Compound	Symmetry	System	Theory	Result
Al₄CuRu	I422	(100) surface, 8.9 Å thick	r²SCAN+SOC	electron work function 4.39 eV
Si₂CGe	P3m1	(112̄0) surface, 5.1 Å thick	DFT-PBE	electron work function 4.94 eV
ordered AlP₀.₅As₀.₅	R3m	-	PET-OMAD-S (machine-learned potential)	bulk modulus K 75 GPa
Ge₇C	P3m1	-	GFN1-xTB (tight binding)	D(E) averaged from about 0.4 eV below to about 0.4 eV above E_F 0.168 states/eV per atom